Within r2SCAN+rVV10, the etch step Br2(g) → Br (held as an anion, near the surface but with no covalent bond to it) + Br (on a further Ge and a further Ge), with the surface's Ge-Ge parted (the first reaction of Br2 near the Ge-Ge back bond of (*Ge)2GeBr2; once the site has reacted with 1 HBr) on H-terminated Ge(100)-(2×1) (one H per dimer atom) (1.28 nm² slab model) (remark: so low a frequency is only rough) is found to have a lower bound for the imaginary wavenumber at the transition state of 46 cm-1.

The reaction O-SiMe(NMe2)2* + NH3 → O-SiMe(NH2)(NMe2)* + HNMe2 (co-reactant's ligand exchange; following O-H* + SiMe(NMe2)3 → O-SiMe(NMe2)2* + HNMe2; the grafted Si is bonded to one O of the surface) on SiO₂(101) (α-cristobalite, 4.9 single silanols/nm²) (lateral cell size 1.63 nm²) was studied in r2SCAN+rVV10 (remark: so low a frequency is only rough), where its imaginary wavenumber of the transition state (lower limit) equals 82 cm-1.

Within r2SCAN+rVV10, the etch step Cl2(g) → Cl (held as an anion, near the surface but with no covalent bond to it) + Cl (on the site's neighbour Ge and the site's own Si), with the surface's Ge-Si (the named bond) parted (the first reaction of Cl2 near the Si-Ge dimer bond of (*Ge)2(*GeCl)SiCl) on Si0.5Ge0.5(100)-(2×1), with one Cl on each dimer atom (near the site: one Ge that starts bonded to Cl at 2.16, Si at 2.40, Si at 2.41 and Si at 2.46 Å, 1.22 nm² cell) (remark: one random arrangement of the alloy; so low a frequency is only rough) is found to have a lower bound for the imaginary wavenumber at the transition state of 82 cm-1.

Within r2SCAN+rVV10, the reaction GeH3SiH3(g) → GeH2SiH3* + H* (dissociative adsorption) at the two atoms of one dimer (bare Si and bare Si) on otherwise Cl-covered Si(001)-2×1 (2.36 nm² cell) (remark: so low a frequency is only rough) is found to have an imaginary wavenumber of the transition state (lower limit) of 141 cm-1.

Within r2SCAN+rVV10, the etch step (*N)2(*NH)GaF → the surface without it + GaF(g) (GaF leaving; once the site has reacted with 1 HF) on adsorbate-free GaN(101̄0) (0.99 nm² slab model) (remark: it's only for a move to another site; the saddle may be that of another motion; so low a frequency is only rough) is found to have a lower bound for the imaginary wavenumber at the transition state of 30 cm-1.

The etch step PF3(g) → F (on 1 Al) + PF2 (on 2 Al and 1 O) (PF3 breaking its P-F bond) on clean (11̄02) face of α-phase Al₂O₃ (1.22 nm² slab model) was studied in r2SCAN+rVV10 (remark: the saddle covers only a later part of the step; so low a frequency is only rough), where its lower bound for the imaginary wavenumber at the transition state equals 48 cm-1.

The etch step (*N)2(*NH)Zr(NH2) + HF(g) + H2O(g) → (*N)2(*NH)ZrF + H2O(g) + NH3(g) (HF replacing NH2, with H2O as the proton's relay; Zr in place of the reacting Si atom; the site also has a dative bond to *NH) on (0001)-oriented β-Si₃N₄ covered by NH₂ and NH species at respective areal densities of 6.0 and 6.0 per nm² (1.50 nm² slab model) was studied in r2SCAN+rVV10 (remark: the saddle covers only a later part of the step; the saddle may be that of another motion; so low a frequency is only rough), where its lower bound for the imaginary wavenumber at the transition state equals 66 cm-1.

The etch step *AlCl2 + HCl(g) → *AlCl2-Cl + H (on 1 N), where Cl is shared with Al (HCl splitting its H-Cl bond; once the site has reacted with 2 HCl) on bare AlN(10-10) (0.93 nm² cell) was studied in r2SCAN+rVV10 (remark: the molecule first splits at other atoms; the reference surface relaxed to a lower form; the saddle covers only a later part of the step; the site starts with other ligands than the equation's; so low a frequency is only rough), where its lower bound for the imaginary wavenumber at the transition state equals 59 cm-1.

The reaction O-H* + ZrBr4 → O-ZrBr3* + HBr (first ligand exchange) on hydroxylated m-HfO₂(1̄11) with 2.3 terminal and 2.3 bridging OH per nm² (lateral cell size 1.31 nm²) was studied in r2SCAN+rVV10 (remark: other bonds change too; so low a frequency is only rough), where its imaginary wavenumber of the transition state (lower limit) equals 139 cm-1.

The reaction ZrCl4 → ZrCl3* + Cl* (dissociative adsorption) on TiO₂(101) (anatase), bare (lateral cell size 1.16 nm²) was studied in r2SCAN+rVV10 (remark: so low a frequency is only rough), where its imaginary wavenumber of the transition state (lower limit) equals 92 cm-1.

Within r2SCAN+rVV10, the etch step ClF3(g) → ClF2 (near the surface, with no covalent bond to it) + F (on 1 Se), where the ClF2 is held as an anion (ClF3 breaking its Cl-F bond) on monolayer WSe2 (1.51 nm² slab model) (remark: so low a frequency is only rough) is found to have a lower bound for the imaginary wavenumber at the transition state of 60 cm-1.

The etch step CF4(g) → CF3 (near the surface, with no covalent bond to it) + F (on 1 Cu), with the surface's Cu-Cu and Cu-Cu formed (CF4 breaking its C-F bond) on adsorbate-free Cu₂O(111) (1.24 nm² slab model) was studied in r2SCAN+rVV10 (remark: the surface is metastable, as it has a lower form; so low a frequency is only rough), where its lower bound for the imaginary wavenumber at the transition state equals 183 cm-1.